DFT results

crystal & symmetry & case & theory & remark & result \\
\hline
tantalum nitride (TaN) & I4₁md, No. 109 & (001) plane strained biaxially by +2% & SevenNet-0+D3(BJ) (machine-learned potential) & - & strain energy Es 17.64 meV atom⁻¹; average of the two in-plane principal stresses (tension taken as positive) 12.76 GPa \\
TaNbAsP & Pmm2 & +1.5% biaxial strain in the (001) plane & MACE-MPA-0 (machine-learned potential) & - & strain energy Es 8.674 meV atom⁻¹; average of the two in-plane principal stresses (tension taken as positive) 5.467 GPa \\
Sc₂GeSiO₇ & Cm, No. 8 & (001) plane strained biaxially by -1.5% & PBEsol & - & strain energy Es 3.394 meV atom⁻¹; average of the two in-plane principal stresses (tension taken as positive) -2.820 GPa \\
cadmium tin sulfide (CdSn₄S₅) & I4/mmm, No. 139 & +1.5% (001) biaxial strain, out-of-plane dimension fixed & PBEsol & - & strain energy Es 4.269 meV atom⁻¹; average of the two in-plane principal stresses (tension taken as positive) 2.000 GPa \\
Ca₂FeSbO₆ & P2₁/m, No. 11 & (100) plane strained biaxially by +1.5% & MACE-MPA-0 (machine-learned potential) & not the ground state & strain energy Es 4.545 meV atom⁻¹; average of the two in-plane principal stresses (tension taken as positive) 3.912 GPa \\
Ga5P2As2Sb & I-4m2 & +1.2% biaxial strain in the (001) plane & PET-OMAD-S (machine-learned potential) & - & strain energy Es 2.090 meV atom⁻¹; average of the two in-plane principal stresses (tension taken as positive) 1.200 GPa \\
HfSSe & - & atomically thin sheet, biaxially strained in plane by +1.5% & PET-MAD-S 1.6 (machine-learned potential) & - & strain energy Es 4.796 meV atom⁻¹; mean in-plane stress (σxx + σyy)/2 (negative in compression) 1.231 N/m \\
Co₄FePt₃ intermetallic & I4/mmm, No. 139 & (001) plane strained biaxially by +1% & EAM (force field) & - & strain energy Es 0.665 meV atom⁻¹; average of the two in-plane principal stresses (tension taken as positive) 0.822 GPa \\
ruthenium cobalt nickel silicide (RuCoNi₂Si₈) & P2/m, No. 10 & (001) plane strained biaxially by -1% & PET-OMat-S (machine-learned potential) & - & strain energy Es 1.323 meV atom⁻¹; average of the two in-plane principal stresses (tension taken as positive) -1.510 GPa \\
CuAu-ordered Ga₀.₅Al₀.₅N & - & -3% strain along the [001] axis, no transverse cell relaxation & revPBE+D3(BJ) & - & strain energy Es 8.405 meV atom⁻¹; uniaxial stress σ (positive in tension) -8.345 GPa \\
PtCo7Ge7Si & Cm & -1% biaxial strain in the (010) plane & PBEsol & - & strain energy Es 1.601 meV atom⁻¹; average of the two in-plane principal stresses (tension taken as positive) -1.845 GPa \\
barium hafnium lead oxide (Ba₂HfPbO₆) & P4/mmm, No. 123 & +2.4% strain along the [001] axis, no transverse cell relaxation & r²SCAN & - & strain energy Es 6.929 meV atom⁻¹; uniaxial stress σ (positive in tension) 5.856 GPa \\
lanthanum yttrium oxide (LaY₃O₆) & R3, No. 146 & (0001) plane strained biaxially by +1.2% & PET-OMat-S (machine-learned potential) & - & strain energy Es 3.661 meV atom⁻¹; average of the two in-plane principal stresses (tension taken as positive) 3.311 GPa \\
vanadium niobium tantalum oxide (VNb₂TaO₈) & Pm, No. 6 & under +2.25% shear between [010] and [100] & MACE-MPA-0 (machine-learned potential) & - & strain energy Es 1.218 meV atom⁻¹; τ 1.434 GPa \\
SnS2 & I4/m & +0.75% uniaxial strain along [001] & SevenNet-0 (machine-learned potential) & - & strain energy Es 0.227 meV atom⁻¹; uniaxial stress σ (positive in tension) 0.337 GPa \\
InGaAlP3 & Imm2 & +2% biaxial strain in the (001) plane & PBE+D3(BJ) & - & strain energy Es 6.009 meV atom⁻¹; average of the two in-plane principal stresses (tension taken as positive) 2.163 GPa \\